{"compound": "wurtzite Al0.67Sc0.33N doped with 16.7% B on the cation sites", "system": "(0001) film at +1% biaxial strain, one quasi-random Al24Sc16B8N48 cell, uniform polarization reversal through the layered hexagonal structure", "method": "HSE06 on r2SCAN+rVV10 geometries", "remark": "not checked against measurements", "energy barrier for polarization reversal [meV per formula unit]": 227.2}